Computed values

Task: estimate the transition-state theory on optB88-vdW//r2SCAN+rVV10 result for the reaction O-[C3H9Si]* + MoOF4 → O-MoOF3* + [C3H9Si]F at a full inhibitor layer of (dimethylamino)trimethylsilane (bound by SiMe3(NMe2) + H* → SiC3H9* + C2H7N; 2.7 per nm²), less one molecule per cell, on amorphous Al₂O₃ with 7.2 OH per 100 Å² of surface (1.11 nm² supercell, gas pressure 10 Pa) (remark: not checked against measurements; an unconfirmed saddle; one patch of a glass that a learned potential made; the slab has a lower form; with estimated vibrations).
Answer: log10 of the site-normalized net reaction rate in s⁻¹ at 250 °C, with competing channels neglected 2.3, log10 of the site-normalized net reaction rate in s⁻¹ at 400 °C, with competing channels neglected 2.0 and log10 of the site-normalized net reaction rate in s⁻¹ at 550 °C, with competing channels neglected 1.5

Task: estimate the transition-state theory on HSE06-D3(BJ)//r2SCAN+rVV10 result for the reaction GeCl4 → GeCl3* + Cl* (opening one of the surface's Si-Si bonds) on silicon (100) surface, 2×1 dimer reconstruction, with one hydrogen atom on each dimer atom (1.18 nm² supercell, gas pressure 10 Pa) (remark: r2SCAN+rVV10 missed its lab check on sticking probabilities; from a constrained structure, not a true saddle; with estimated vibrations).
Answer: log10 of the site-normalized net reaction rate in s⁻¹ at 150 °C, with competing channels neglected -13.3, log10 of the site-normalized net reaction rate in s⁻¹ at 250 °C, with competing channels neglected -10.7, log10 of the site-normalized net reaction rate in s⁻¹ at 350 °C, with competing channels neglected -8.8 and log10 of the site-normalized net reaction rate in s⁻¹ at 450 °C, with competing channels neglected -7.5